Simulation summary

compound, space group, case, theory, remark, result
alpha-alumina, -, "vacant Al site (Va_Al), total spin moment of 2 μB in the +1 charge state and 3 μB in the 0 charge state, with a metastable structure in the 0 charge state", HISS, a lower electronic state was found; such values missed their lab check, "ΔE_rel at q = +1, initial geometry q = 0 1.64 eV; ΔE_rel at q = 0, initial geometry q = +1 5.61 eV"
α-quartz SiO2, P3221, "Te on O's site, net spin 2 μB at charge +2 and 1 μB at charge +1, in a metastable form at charge +1", DD-r2SCAN, such values missed their lab check, "ΔE_rel at q = +2, initial geometry q = +1 1.03 eV; electron–phonon coupling strength (Huang–Rhys factor) in charge state +2, from the geometry of charge state +1 32; effective phonon energy ħΩ in charge state +2, along the +2/+1 configuration coordinate 24 meV; ΔE_rel at q = +1, initial geometry q = +2 1.06 eV; electron–phonon coupling strength (Huang–Rhys factor) in charge state +1, from the geometry of charge state +2 34; effective phonon energy ħΩ in charge state +1, along the +2/+1 configuration coordinate 23 meV"
β-silicon nitride, -, "C-H pair (C_Si–H_i), N↑ − N↓ equivalent to 0 μB at q = +1 and 1 μB at q = 0", HISS, one charge is never the lowest (negative U); such values missed their lab check, "ΔE_rel at q = +1, initial geometry q = 0 1.30 eV; ΔE_rel at q = 0, initial geometry q = +1 1.08 eV"
wurtzite GaN, P63mc, "Co on Ga's site, net spin 4 μB at charge 0 and 3 μB at charge -1", r2SCAN, such values missed their lab check, "ΔE_rel at q = 0, initial geometry q = -1 0.42 eV; electron–phonon coupling strength (Huang–Rhys factor) in charge state 0, from the geometry of charge state -1 6.2; effective phonon energy ħΩ in charge state 0, along the 0/-1 configuration coordinate 60 meV; ΔE_rel at q = -1, initial geometry q = 0 0.42 eV; electron–phonon coupling strength (Huang–Rhys factor) in charge state -1, from the geometry of charge state 0 6.3; effective phonon energy ħΩ in charge state -1, along the 0/-1 configuration coordinate 59 meV"
InGaZnO4, P2/m, "P on O's site, with its cations ordered, on the O site with 3 In + 1 Zn neighbours at a mean 2.12 Å, net spin 0 μB at charge +7 and 1 μB at charge +6, in a metastable form at charge +7", DD-r2SCAN, it has rearranged away from the named sites; one charge is never the lowest (negative U); an unsure charge correction; from an extrapolated curve; such values missed their lab check, "ΔE_rel at q = +6, initial geometry q = +7 1.64 eV"
4H-SiC, P63mc, "Pd on Si's site, on the hexagonal site of Si, net spin 3 μB at charge -1 and 2 μB at charge -2", HISS, such values missed their lab check, "ΔE_rel at q = -1, initial geometry q = -2 0.29 eV; electron–phonon coupling strength (Huang–Rhys factor) in charge state -1, from the geometry of charge state -2 4.0; effective phonon energy ħΩ in charge state -1, along the -1/-2 configuration coordinate 61 meV; ΔE_rel at q = -2, initial geometry q = -1 0.29 eV; electron–phonon coupling strength (Huang–Rhys factor) in charge state -2, from the geometry of charge state -1 4.0; effective phonon energy ħΩ in charge state -2, along the -1/-2 configuration coordinate 62 meV"
monoclinic hafnium oxide, "P21/c, monoclinic", "Be at the Hf position (Be_Hf), total spin moment of 0 μB in the 0 charge state and 1 μB in the -1 charge state, with a metastable structure in the -1 charge state", HSE06, it has rearranged away from the named sites; the same atoms are lower as another defect; one charge is never the lowest (negative U); from an extrapolated curve; such values missed their lab check, "ΔE_rel at q = 0, initial geometry q = -1 3.04 eV"
diamond cubic silicon, -, "H in an interstitial position (H_i), N↑ − N↓ equivalent to 0 μB at q = +1 and 1 μB at q = 0", HISS, one charge is never the lowest (negative U); such values missed their lab check, "ΔE_rel at q = +1, initial geometry q = 0 0.06 eV; electron–phonon coupling strength (Huang–Rhys factor) in charge state +1, from the geometry of charge state 0 1.6; effective phonon energy ħΩ in charge state +1, along the +1/0 configuration coordinate 36 meV; ΔE_rel at q = 0, initial geometry q = +1 0.05 eV; electron–phonon coupling strength (Huang–Rhys factor) in charge state 0, from the geometry of charge state +1 1.5; effective phonon energy ħΩ in charge state 0, along the +1/0 configuration coordinate 35 meV"
ordered Hf0.5Zr0.5O2, "Pc, monoclinic", "Co at the Hf position (Co_Hf), N↑ − N↓ equivalent to 4 μB at q = -1 and 3 μB at q = -2", HISS, such values missed their lab check, "ΔE_rel at q = -1, initial geometry q = -2 1.11 eV; electron–phonon coupling strength (Huang–Rhys factor) in charge state -1, from the geometry of charge state -2 23; effective phonon energy ħΩ in charge state -1, along the -1/-2 configuration coordinate 42 meV; ΔE_rel at q = -2, initial geometry q = -1 1.24 eV; electron–phonon coupling strength (Huang–Rhys factor) in charge state -2, from the geometry of charge state -1 27; effective phonon energy ħΩ in charge state -2, along the -1/-2 configuration coordinate 40 meV"
cubic gallium arsenide, -, "As antisite on the Ga site (As_Ga), N↑ − N↓ equivalent to 1 μB at q = +1 and 0 μB at q = 0", HISS, this level is far from its measurements; such values missed their lab check, "ΔE_rel at q = +1, initial geometry q = 0 0.13 eV; electron–phonon coupling strength (Huang–Rhys factor) in charge state +1, from the geometry of charge state 0 6.2; effective phonon energy ħΩ in charge state +1, along the +1/0 configuration coordinate 19 meV; ΔE_rel at q = 0, initial geometry q = +1 0.13 eV; electron–phonon coupling strength (Huang–Rhys factor) in charge state 0, from the geometry of charge state +1 6.3; effective phonon energy ħΩ in charge state 0, along the +1/0 configuration coordinate 20 meV"
monoclinic zirconia, -, "Re at the Zr position (Re_Zr), total spin moment of 0 μB in the -3 charge state and 1 μB in the -4 charge state, with a metastable structure in the -3 charge state", DD-r2SCAN, one charge is never the lowest (negative U); a lower electronic state was found; such values missed their lab check, "ΔE_rel at q = -3, initial geometry q = -4 1.00 eV; electron–phonon coupling strength (Huang–Rhys factor) in charge state -3, from the geometry of charge state -4 26; effective phonon energy ħΩ in charge state -3, along the -3/-4 configuration coordinate 32 meV; ΔE_rel at q = -4, initial geometry q = -3 1.02 eV; electron–phonon coupling strength (Huang–Rhys factor) in charge state -4, from the geometry of charge state -3 26; effective phonon energy ħΩ in charge state -4, along the -3/-4 configuration coordinate 32 meV"
carbon, "Fd-3m, cubic", "Ga on a lattice site (Ga_C), N↑ − N↓ equivalent to 1 μB at q = 0 and 0 μB at q = -1", HSE06, such values missed their lab check, "ΔE_rel at q = 0, initial geometry q = -1 0.21 eV; electron–phonon coupling strength (Huang–Rhys factor) in charge state 0, from the geometry of charge state -1 2.7; effective phonon energy ħΩ in charge state 0, along the 0/-1 configuration coordinate 80 meV; ΔE_rel at q = -1, initial geometry q = 0 0.25 eV; electron–phonon coupling strength (Huang–Rhys factor) in charge state -1, from the geometry of charge state 0 2.8; effective phonon energy ħΩ in charge state -1, along the 0/-1 configuration coordinate 90 meV"